DFT results

HSE06 on r²SCAN+rVV10 geometries run on polar orthorhombic (Pca21) ZrO2, (111) film at +2% biaxial strain, uniform polarization reversal with oxygen crossing the cation planes, through Pbcm finished: computed VBM–CBM gap (at the transition state) = 5.43 eV
harmonic transition-state theory on rev-vdW-DF2 run on C₂H₂ + O → CHC + OH reaction with all species adsorbed on Ru(101̄5) (remark: this method missed its lab check on barriers) finished: base-10 logarithm of the per-site forward rate constant in s⁻¹ at 200 °C and unit coverages = -2.8, base-10 logarithm of the per-site forward rate constant in s⁻¹ at 300 °C and unit coverages = -0.1, base-10 logarithm of the per-site forward rate constant in s⁻¹ at 400 °C and unit coverages = 1.9, log10 of the backward rate constant in site⁻¹ s⁻¹ at 300 °C and unit coverages = -1.4
r²SCAN with HSE06 band edges run on MgO (magnesia), Zr on the Mg site, using elemental reference phases for the atomic chemical potentials (remark: not checked against measurements) finished: defect formation energy with E_F halfway between the VBM and CBM = -0.32 eV, favoured charge state with the Fermi energy at the middle of the band gap = 2 e
TASK on r²SCAN geometries run on Si (Fd-3m) with Bi on 1.56% of the Si sites (7.7×10²⁰ cm⁻³), periodic array of neutral dopants, at the undoped r2SCAN lattice, no spin-orbit coupling (remark: not checked against measurements) finished: height of the Fermi level above the conduction band bottom for rigid-band doping of the pure crystal to the same free-electron density = 0.247 eV, density of states at the Fermi energy for a rigid-band model of the pristine host with equal electron density = 5.8e+21 per eV per cm³
r²SCAN-D4//ωB97X-D3(BJ) run on gas-phase addition pathway from WOF₄ + HCl to W(OH)ClF₄ (remark: not checked against measurements) finished: singlet TS enthalpy relative to isolated reactants (T = 298 K) = 58.3 kJ/mol
LC-ωPBE-D3(BJ)/SMD//B3LYP-D4 run on the aqueous cleavage of the Si-O bond of Si(OH)3-OSi(OH)3 (a cluster model of SiO2) by H2O2 (keeping its O-O bond), 3 further explicit waters, etchant at 1 mol/L, associative path (remark: this method missed its lab check) finished: Gibbs energy ΔG of the post-reactive complex relative to the reactants at infinite separation (25 °C) = 51.2 kJ/mol
r²SCAN+rVV10//rev-vdW-DF2 run on reaction Mo(CH2CHCH2)Cp(CO)2* → Mo(cyclo[CCHCHCHCH])(CH2CHCH2)(CO)2* + H* on Mo(110) precovered with 4.6 H per nm², periodic surface cell of 1.75 square nanometres (remark: the same calculation in rev-vdW-DF2 missed its lab check on clean surfaces' barriers; the barrier may be far too high, as the path may not begin at the reactant's lowest pose) finished: transition-state energy referenced to the vapour-phase reactant = -4.60 eV, E_TS(covered) − E_TS(clean), both relative to the gas phase = 0.04 eV
r²SCAN + T-matrix and Boltzmann transport run on zinc-blende InP (F-43m), Li on In's site, charge -2, no free-carrier scattering, 1e20 defects/cm³ (remark: this method missed its lab check on dopants that give free carriers; the defect's scattering is probably a little low; the change in the bonds probably reaches beyond the atoms calculated) finished: lattice thermal conductivity κ_L at 200 K = 31.1 W m-1 K-1, lattice thermal conductivity κ_L at 400 K = 18.5 W m-1 K-1, lattice thermal conductivity κ_L at 600 K = 13.2 W m-1 K-1
RPBE//rev-vdW-DF2 run on reaction Ni(tmeda)Cl2(g) + 5/2 SiH4(g) → NiSi2(s) + tmeda(g) + 1/2 SiCl4(g) + 5 H2(g), tmeda: tetramethylethylenediamine (remark: this method missed its lab check, putting depositions too far uphill) finished: reaction energy without zero-point or thermal corrections = -2.01 eV, reaction free energy ΔG(T = 200 °C, p_i = 1 bar for each gas) = -3.90 eV, reaction free energy ΔG(T = 300 °C, p_i = 1 bar for each gas) = -4.25 eV, reaction free energy ΔG(T = 400 °C, p_i = 1 bar for each gas) = -4.60 eV
rev-vdW-DF2 run on bond-breaking step that turns adsorbed CH₃N(C)CHCH into adsorbed CH₃N(C)CHC plus hydrogen adatom on Al/Co-terminated CoAl(110) (remark: not checked against measurements; the program warned about an electronic state) finished: energy change of the surface reaction, each species adsorbed on its own = -0.38 eV
r2SCAN meta-GGA run on PtAl (P213), free-standing 0.87 nm diameter [100] nanowire, 20 atoms per repeat, as Al10Pt10 finished: Fermi-level DOS per atom = 0.280 states/(eV atom)
HSE06-D3//r²SCAN+rVV10 run on SiH₂I₂ on NH₂/NH-covered amorphous Si₃N₄ (4.3 and 4.3 per nm², respectively), not dissociated, surface concentration 0.86E14 cm-2 (remark: not checked against measurements; partly dissociated, with a bond stretched by over 18%; one small patch, and a learned potential made the glass; the surface is metastable, as it has a lower form) finished: E_ad (negative values indicate attraction to the surface) = -1.35 eV